DFT results

With GGA-PBE, we obtain for the wurtzite Si0.5Ge0.5(11-20) surface (P63mc) (7.9 Å film, hydrogen-capped) an EA of 3.1 eV.

With GGA-PBEsol, we obtain for a (001) surface slab of magnesium sulfide (MgS) (about 10 Å thick, with Cd for the outermost Mg) an EA of 4.6 eV.

With r2SCAN+rVV10, we obtain for an ultrathin sheet of MoSSe3W (Cm) (2 layers) (remark: doubtful) an EA of 4.3 eV.

Calculations on the alpha-quartz silica(0001) surface (7.3 Å film) with HSE yield an EA of 4.3 eV. When SiO2 (amorphous) is measured, the electron affinity is 0.9 eV (300 K, approximate).